Calculated properties

Q: What does r2SCAN give for FeO (C2/c) (bands: r2scan)?
A: The bandwidth W of the frontier d states is 5.28 eV, the t_max (frontier d bands) is 0.307 eV and the variation in orbital energy among the frontier d orbitals is 2.51 eV.

Q: What does r2SCAN give for Mg2 O4 Ru1 (P4_122, no. 91) (bands: r2scan)?
A: The bandwidth W of the frontier d states is 1.52 eV, the t_max (frontier d bands) is 0.376 eV and the variation in orbital energy among the frontier d orbitals is 0.23 eV.